Simulation summary

| Crystal | Symmetry | System | Functional | Remark | Result |
|---|---|---|---|---|---|
| Zr₃Se₂SH₃Cl₃ | Cm | - | MACE-MPA-0+D3(BJ) (machine-learned potential) | - | cell volume per atom 18.5 Å³/atom |
| magnesium orthosilicate | Fddd | - | PBEsol | - | energy per atom referenced to the Fd3̄m structure 37.72 meV atom⁻¹ |
| CuNa₅Sb₂ | R3̄m | - | r²SCAN | doubtful: two programs disagree under PBEsol | lattice thermal conductivity κ_L along c at 300 K 0.789 W/(m·K) |
| Al₃B₂As₄Sb | R3m | - | MACE-MPA-0 (machine-learned potential) | - | cell volume per atom 20.6 Å³/atom |
| AuPt₂Mo | P4/mmm | - | LDA | - | density of states within about 0.2 eV of the Fermi energy 0.616 states/eV per atom; average band velocity magnitude at E_F 4.962 10⁵ m/s |
| CoIrW₂ | I4/mmm | - | HSE12s | - | bulk elastic modulus 338 GPa |
| copper(I) tetrabromoaluminate | I4̄ | - | HSE06 | without LO-TO splitting | top zone-centre optical mode 389 1/cm |
| In₄PSb₃ | P4̄m2 | - | r²SCAN | - | density 5.440 g/cm^3; average distance from each atom to its closest neighbor 2.748 Å; unit-cell parameter a 4.524 Å; unit-cell parameter c 12.76 Å; average nearest-neighbor distance at the 4-coordinate In site 2.770 Å |
| Cu₂BaP₄ | I4/mmm | - | HSE06 | - | density of states within about 0.2 eV of the Fermi energy 0.270 states/eV per atom; modulus of rigidity (Hill average) 34.51 GPa; Young's modulus E in the Hill approximation 90.41 GPa; Voigt-Reuss-Hill Poisson ratio ν_VRH 0.310; isotropic aggregate V_P 5.102 km/s; polycrystalline shear wave velocity 2.678 km/s |
| Sr2Zn4GaSnGe2 | Amm2 | - | PBEsol+D3(BJ) | doubtful: it includes the strain energy of another functional's geometry | enthalpy of formation -0.41 eV per atom |
| AlGa₄N₂Sb₃ | R3m | - | r²SCAN | without LO-TO splitting | top zone-centre optical mode 706 1/cm |
| Ga₂Y₂Se | R3̄m | - | PBEsol | - | calculated bandgap 0.00 eV |
| Zn₂GaGe | R3m | - | rev-vdW-DF2 | - | cell volume per atom 18.5 Å³/atom |
| GaIn₂Y₂N₅ | R3̄m | - | HSE06 | - | enthalpy of formation -0.58 eV per atom |
| Bi₃AgO₆ | P2/m | - | PBEsol | - | polycrystalline shear wave velocity 1.849 km/s; elastic Debye temperature θ_D 250.4 K |
| Zn₃Pt | P4/mmm | - | r²SCAN | - | enthalpy of formation -0.28 eV per atom |
| Cu₂Mg₃Sr | P6/mmm | - | PET-OMat-S (machine-learned potential) | without LO-TO splitting | top zone-centre optical mode 318 1/cm |
| gold | - | under uniaxial strain of +1.5% in the [111] direction | MS0 | doubtful | E_strain 1.125 meV atom⁻¹ |
| InIrZrMg | F4̄3m | under uniaxial strain of +1.5% in the [110] direction | r²SCAN | - | cell volume per atom 18.0 Å³/atom |
| CoVZr | Imma | - | HSE06 | doubtful: it relaxed to a cell whose proportions differ from the given one's by over 8% | isotropic aggregate V_P 5.916 km/s; polycrystalline shear wave velocity 2.939 km/s; elastic Debye temperature θ_D 400.6 K |
| TiAu4Al | Cmmm | - | HSE06 | - | lowest zone-centre optic mode frequency (negative when imaginary) 36.41 1/cm |
| In₂ScLaO₆ | R3̄ | - | PBEsol | - | m_e* 0.40 m_0 |
| InSrBa₂O | P4/mmm | - | MS-PBEl | - | cell volume per atom 32.4 Å³/atom |
| Au₂RbK₂CsP₂ | Pm | biaxial ε_∥ = +2%, (001) plane | r²SCAN+D3(BJ) | - | cell volume per atom 30.4 Å³/atom |